Simulation summary

Within PET-OMat-S (machine-learned potential), BaSrRh6Zn4 (P6/mmm) is found to have a Θ<sub>D</sub> (elastic) of 299.1 K.

orthorhombic Sr<sub>3</sub>CaPd<sub>4</sub>P<sub>4</sub> (Pmm2) was studied in MACE-MPA-0 (machine-learned potential), where its Θ<sub>D</sub> (elastic) equals 293.2 K.

orthorhombic TaW<sub>2</sub>B<sub>4</sub> (Immm) was studied in DFT-PBEsol, where its Θ<sub>D</sub> (elastic) equals 600.8 K.

monoclinic CuI<sub>2</sub>Br (P2<sub>1</sub>/m) was studied in DFT (LDA), where its Θ<sub>D</sub> (elastic) equals 160.4 K.

tetragonal W<sub>2</sub>MoGe<sub>3</sub>Si<sub>3</sub> (I4mm) was studied in DFT-r2SCAN, where its Θ<sub>D</sub> (elastic) equals 571.6 K.

tetragonal Ir<sub>2</sub>InGa (P4/mmm) was studied in DFT-PBEsol, where its Θ<sub>D</sub> (elastic) equals 304.8 K.

Within DFT-PBEsol, orthorhombic BaIrP (Cmce) is found to have a Θ<sub>D</sub> (elastic) of 237.9 K.

orthorhombic HfWTi<sub>2</sub>O<sub>8</sub> (Cmmm) was studied in DFT-PBEsol, where its Θ<sub>D</sub> (elastic) equals 549.5 K.

orthorhombic Ti<sub>3</sub>AlO (Cmcm) was studied in SevenNet-0 (machine-learned potential), where its Θ<sub>D</sub> (elastic) equals 411.3 K.

Within PET-OMat-S (machine-learned potential), Hf3Ni2Ge4 (C2/m) is found to have a Θ<sub>D</sub> (elastic) of 277.9 K.

Within DFT-PBEsol, orthorhombic ZrAgAl (Cmcm) is found to have a Θ<sub>D</sub> (elastic) of 345.1 K.

Within MACE-MPA-0 (machine-learned potential), Ca2Pb2Te3S (I4/mmm) is found to have a Θ<sub>D</sub> (elastic) of 203.6 K.

orthorhombic SrPdIn<sub>4</sub> (Cmcm) was studied in DFT-PBEsol, where its Θ<sub>D</sub> (elastic) equals 218.8 K.

Within DFT-PBEsol, monoclinic SrLaO<sub>4</sub> (C2/m) is found to have a Θ<sub>D</sub> (elastic) of 317.7 K.

CsUHfTe5 (Pmma) was studied in PET-OMat-S (machine-learned potential), where its Θ<sub>D</sub> (elastic) equals 116.7 K.

monoclinic Sc<sub>3</sub>AsSe<sub>2</sub> (C2/m) was studied in DFT-r2SCAN, where its Θ<sub>D</sub> (elastic) equals 394.5 K.

Within MACE-MPA-0 (machine-learned potential), tetragonal Np<sub>2</sub>AsP (P4/mmm) is found to have a Θ<sub>D</sub> (elastic) of 159.5 K.

ordered Ba0.5Ca0.5O (P4/mmm, No. 123) was studied in SevenNet-0 (machine-learned potential), where its Θ<sub>D</sub> (elastic) equals 366.1 K.

Within DFT-PBEsol, orthorhombic V<sub>3</sub>Rh<sub>5</sub> (Amm2) is found to have a Θ<sub>D</sub> (elastic) of 485.0 K.

Ni6GaAl5 (Cmmm) was studied in DFT-PBEsol, where its Θ<sub>D</sub> (elastic) equals 498.8 K.

monoclinic Y<sub>3</sub>Ga<sub>2</sub>Sn<sub>2</sub> (C2/m) was studied in PET-OMat-S (machine-learned potential), where its Θ<sub>D</sub> (elastic) equals 268.7 K.

Within GFN1-xTB (tight binding), Ga2AlInP3As (Cm) is found to have a Θ<sub>D</sub> (elastic) of 329.0 K.

monoclinic SnGeSb<sub>3</sub>O<sub>10</sub> (C2) was studied in SevenNet-l3i5 (machine-learned potential), where its Θ<sub>D</sub> (elastic) equals 317.8 K.

monoclinic Zr<sub>2</sub>NiGeSi (C2/m) was studied in DFT-PBEsol, where its Θ<sub>D</sub> (elastic) equals 438.3 K.

Within DFT-PBEsol, orthorhombic Ti<sub>2</sub>NbB<sub>4</sub> (Immm) is found to have a Θ<sub>D</sub> (elastic) of 966.9 K.

Within DFT-PBEsol, orthorhombic Ti<sub>2</sub>N<sub>2</sub>O (Cmc2<sub>1</sub>) is found to have a Θ<sub>D</sub> (elastic) of 415.3 K.

Within PET-MAD-S 1.6 (machine-learned potential), triclinic CsRb<sub>3</sub>Hg<sub>4</sub> (P1) is found to have a Θ<sub>D</sub> (elastic) of 87.64 K.

tetragonal KRbLi<sub>2</sub>Te<sub>2</sub> (P4mm) was studied in PET-OMat-S (machine-learned potential), where its Θ<sub>D</sub> (elastic) equals 186.0 K.

tetragonal BeCu<sub>2</sub>Br<sub>4</sub> (I-42m) was studied in DFT-PBEsol, where its Θ<sub>D</sub> (elastic) equals 198.0 K.

Within PET-MAD-S 1.6 (machine-learned potential), In4NP2As (Cm) is found to have a Θ<sub>D</sub> (elastic) of 286.4 K.

monoclinic In<sub>3</sub>Au<sub>2</sub>Sb<sub>3</sub>P<sub>2</sub> (C2/m) was studied in MACE-MPA-0 (machine-learned potential), where its Θ<sub>D</sub> (elastic) equals 166.9 K.

Within DFT-PBEsol, tetragonal MgGa<sub>2</sub>GeN<sub>4</sub> (I-42m) is found to have a Θ<sub>D</sub> (elastic) of 616.5 K.